Simulation summary

r2SCAN gives gallium at the silicon position in Ba2Pt5Si (I4mm, tetragonal) (1 out of 4) an electronic DOS in a window of about ±0.4 eV centered on the Fermi energy of 0.355 states/eV per atom.